Calculated properties

According to DFT (PBE), PdPtCo<sub>2</sub> [Pmmm, orthorhombic] has a density of states within about 0.2 eV of the Fermi energy of 1.198 states/eV per atom, an average band velocity magnitude at E<sub>F</sub> of 2.901 10⁵ m/s, a spin polarisation near the Fermi level of -70.68 % and a max. atomic spin moment m<sub>s</sub> of 1.907 μ_B.

At the r2SCAN meta-GGA level, Ce2GaSb4As [I4mm] shows a density of states within about 0.2 eV of the Fermi energy of 0.899 states/eV per atom.

According to DFT-LDA, Mn<sub>2</sub>OSe [C2, monoclinic] (using the Cu<sub>2</sub>OSe cell parameters) has a density of states within about 0.2 eV of the Fermi energy of 1.065 states/eV per atom, an average band velocity magnitude at E<sub>F</sub> of 1.969 10⁵ m/s, a spin polarisation near the Fermi level of -9.81 % and a max. atomic spin moment m<sub>s</sub> of 2.150 μ_B.

According to vdW-DF-C09, HfCd2 [Fd-3m] has a density of states within about 0.2 eV of the Fermi energy of 1.250 states/eV per atom, an arithmetic mean of the Voigt and Reuss shear moduli of 53.87 GPa, a VRH Young's modulus of 139.1 GPa, a second-order elastic constant C<sub>11</sub> of 178.7 GPa, a second-order elastic constant C<sub>12</sub> of 77.45 GPa and a second-order elastic constant C<sub>44</sub> of 56.14 GPa.

At the MS2 level, NbTaP<sub>2</sub> [P4/mmm, tetragonal] (remark: doubtful) shows a density of states within about 0.2 eV of the Fermi energy of 0.733 states/eV per atom and an average band velocity magnitude at E<sub>F</sub> of 6.230 10⁵ m/s.

According to WC, Cu<sub>3</sub>Pt [Pmmm, orthorhombic] has a density of states within about 0.2 eV of the Fermi energy of 0.352 states/eV per atom and an average band velocity magnitude at E<sub>F</sub> of 7.005 10⁵ m/s.

At the DFT (PBEsol) level, Fe5Co3Ni2 [Cmmm] shows a density of states within about 0.2 eV of the Fermi energy of 1.094 states/eV per atom, a spin polarisation near the Fermi level of -44.36 % and a max. atomic spin moment m<sub>s</sub> of 2.516 μ_B.

According to DFT (PBEsol), GaTlSb<sub>2</sub> [P4/mmm, tetragonal] (using the TlGaBi<sub>2</sub> cell parameters) (remark: doubtful: the k-mesh, or the interpolation on it, may be too coarse) has a density of states within about 0.2 eV of the Fermi energy of 0.445 states/eV per atom and an average band velocity magnitude at E<sub>F</sub> of 6.753 10⁵ m/s.